{"compound": "a-InGaZnO4", "system": "O atom (bonded to 2 Ga and 1 Zn; 3.61 Å from the defect) at interstitial H (charge -1; as a hydroxyl; nearest metals Ga at 2.2 Å, Ga at 2.5 Å, Ga at 2.7 Å, Zn at 2.8 Å and In at 3.0 Å)", "method": "HSE06 on r²SCAN geometries", "remark": "such values missed their lab check; a learned potential made the glass; metals trap two of the electrons, and in HSE06 such forms are almost never as stable as charge +1; includes a lasting rearrangement of the glass; the sign means little, as η is near 1", "¹⁷O NMR quadrupolar coupling parameter C_Q [MHz]": 4.12}
{"compound": "amorphous InGaZnO_x (In/Ga/Zn molar ratio 4/1/1)", "system": "O atom (bonded to 3 In and 1 Zn; 2.87 Å from the defect) at interstitial H (charge -1; as H on metal; nearest metals In at 1.8 Å, In at 1.9 Å, Zn at 3.1 Å, In at 3.3 Å and Ga at 3.3 Å)", "method": "HSE06 on r²SCAN geometries", "remark": "such values missed their lab check; a learned potential made the glass; usually not the lowest form at this charge", "¹⁷O NMR quadrupolar coupling parameter C_Q [MHz]": -1.72}
{"compound": "amorphous In-Ga-Zn oxide (In:Ga:Zn = 3:1:1)", "system": "O atom (bonded to 3 In and 1 Ga; 2.87 Å from the defect) at an O vacancy (charge +2; the missing O was bonded to 4 In; nearest metals In at 2.4 Å, Ga at 2.4 Å, In at 2.6 Å, In at 2.7 Å and In at 2.7 Å)", "method": "LAK on r²SCAN geometries", "remark": "such values missed their lab check; a learned potential made the glass; the structure isn't a minimum in HSE06", "¹⁷O NMR quadrupolar coupling parameter C_Q [MHz]": -1.74}
{"compound": "amorphous In-Ga-Zn oxide (In:Ga:Zn = 2:2:1)", "system": "O atom (bonded to 3 In and 1 Ga at 1.88 to 2.48 Å), defect-free, quenched sample 3", "method": "LAK on r²SCAN geometries", "remark": "such values missed their lab check; a learned potential made the glass", "¹⁷O NMR quadrupolar coupling parameter C_Q [MHz]": 2.80}
{"compound": "amorphous Ga-Zn-O with Ga:Zn = 1:1", "system": "O atom (bonded to 3 Ga at 1.89 to 2.03 Å), defect-free, quenched sample 1", "method": "HSE06 on r²SCAN geometries", "remark": "such values missed their lab check; a learned potential made the glass", "¹⁷O NMR quadrupolar coupling parameter C_Q [MHz]": 6.29}
{"compound": "amorphous In-Ga-Zn oxide (In:Ga:Zn = 10:1:1)", "system": "O atom (bonded to 3 In and 1 Zn at 1.89 to 2.21 Å), defect-free, quenched sample 4", "method": "r2SCAN meta-GGA", "remark": "such values missed their lab check; a learned potential made the glass", "¹⁷O NMR quadrupolar coupling parameter C_Q [MHz]": -0.56, "quadrupolar asymmetry parameter η_Q": 0.50}
{"compound": "amorphous InGaZnO_x (In/Ga/Zn molar ratio 4/2/3)", "system": "O atom (bonded to 1 In, 1 Ga and 1 Zn; 3.32 Å from the defect) at an O vacancy holding one H (charge +1; as H on metal; the missing O was bonded to 1 In, 1 Ga and 1 Zn; nearest metals Ga at 1.8 Å, In at 2.1 Å, Zn at 2.4 Å, In at 3.2 Å and Zn at 3.3 Å)", "method": "HSE06 on r²SCAN geometries", "remark": "such values missed their lab check; a learned potential made the glass", "¹⁷O NMR quadrupolar coupling parameter C_Q [MHz]": 2.55}
{"compound": "amorphous Ga2O3", "system": "O atom (bonded to 3 Ga; 2.54 Å from the defect) at interstitial H (charge -1; as a hydroxyl; nearest metals Ga at 2.4 Å, Ga at 2.4 Å, Ga at 2.8 Å, Ga at 3.2 Å and Ga at 3.4 Å)", "method": "r2SCAN meta-GGA", "remark": "such values missed their lab check; a learned potential made the glass; metals trap two of the electrons, and in HSE06 such forms are almost never as stable as charge +1; includes a lasting rearrangement of the glass", "¹⁷O NMR quadrupolar coupling parameter C_Q [MHz]": 5.27, "quadrupolar asymmetry parameter η_Q": 0.49}